| Formula | Space group | Method | Result |
|---|---|---|---|
| PtPdAgGa | Cmm2 | HSE06 hybrid DFT | calculated energy gap 0.00 eV |
| CCl$_{2}$LuSc | P2/m, No. 10 | HSE06+D3(BJ) | E$_{f}$ -1.82 eV atom⁻¹ |